compound, case, theory, remark, result
adsorbate-free Ge(100) with buckled Ge-Ge dimers in a p(2×2) arrangement, "P atom (in Cl2P; bonded to 2 Cl, and to Ge of the surface) of reacted PCl3 (split into Cl2P (on Ge) and Cl (on Ge)), adsorbed at an areal density of 0.78/nm²", HSE06 ΔSCF on r2SCAN+rVV10 geometries, "its lab check passed, but had no case like this; other products may be lower; less sure, as electrons probably drifted into a level that the hole pulls down", "P 2p3/2 core ionization energy (relative to the vacuum level of the surface with no adsorbate, calibrated using one experimental peak) 136.18 eV"
InP(110) (clean surface), "surface P atom (bonded to 3 In, and to N of the adsorbate; 0.3 Å below the adsorbate-free surface's top heavy atom) beside reacted Sn(NMe2)4 (split into C6H18N3Sn (on In) and C2H6N (on P)), adsorbed at an areal density of 0.68/nm²", r2SCAN ΔSCF on r2SCAN+rVV10 geometries, "its lab check passed, but had no case like this; other products may be lower", "P 2p3/2 core ionization energy (relative to the vacuum level of the surface with no adsorbate, calibrated using one experimental peak) 134.46 eV; P 2p3/2 BE shift from the substrate signal 1.14 eV; initial-state part of BE(P 2p3/2) − BE(substrate P 2p3/2) 0.74 eV; P 2p3/2 final-state shift vs. the substrate line 0.40 eV"
Si(001) with an overlayer of SiO2, added P atom (bonded to 3 Si at 2.22 to 2.28 Å; 3.9 Å into the Si from the interface) at P on Si's site with added H (charge 0; 3.2 Å into the Si from the interface) in a stack, PBEsol ΔSCF on HSE06 geometries, atoms' shifts narrowly missed their lab check; one small model of the interface, Si-VBM-referenced P 2p3/2 binding energy Eb with single-line calibration to experiment 128.70 eV